{"formula": "reaction Cu(acac)2(g) + Zn(C2H5)2(g) → Cu(s) + Zn(g) + Hacac(g) + CH3C(CH2)OH(g) + CH2CO(g) + 2 C2H4(g)", "case": "Hacac: acetylacetone (enol), acac: acetylacetonate", "xc": "optB88-vdW//rev-vdW-DF2", "remark": "this method missed its lab check, putting depositions too far uphill", "electronic reaction energy [eV]": 2.78, "reaction free energy with each gas at 1 bar (200 °C) [eV]": -0.26, "reaction free energy with each gas at 1 bar (300 °C) [eV]": -0.84, "reaction free energy with each gas at 1 bar (400 °C) [eV]": -1.41}
{"formula": "rutile SnO2", "sg": "P42/mnm", "case": "Ar migration by the interstitial mechanism, path: the lowest for long-range travel along one line, charge 0", "xc": "r2SCAN", "remark": "not checked against measurements", "migration barrier at a hydrostatic volume change of -1.5% [eV]": 0.272, "migration barrier at a hydrostatic volume change of +1.5% [eV]": 0.225, "migration barrier at -2% biaxial strain in the (001) plane [eV]": 0.302, "migration barrier at +2% biaxial strain in the (001) plane [eV]": 0.197, "migration barrier at -1% strain under uniaxial stress along [100] in the most favourable orientation [eV]": 0.248, "migration barrier at +1% strain under uniaxial stress along [100] in the most favourable orientation [eV]": 0.239}
{"formula": "amorphous HfO2 on amorphous InGaZnO4", "case": "O atom (bonded to 1 Ga at 1.84 Å and 2 In at 2.12 to 2.17 Å; 5.5 Å from the defect's centre; 3.4 Å into the amorphous InGaZnO4 from the other interface) at an O vacancy (charge 0; 6.5 Å into the amorphous InGaZnO4 from the interface) in a stack", "xc": "HSE06", "remark": "one small model of the interface", "intrinsic-atomic-orbital (IAO) charge of O (ground state) [e]": -0.84}
{"formula": "hexagonal V2AlC (vanadium aluminium carbide)", "sg": "P63/mmc", "case": "interstitial Os", "xc": "r2SCAN", "remark": "not checked against measurements", "solution energy (against bulk Os) [eV]": 3.38}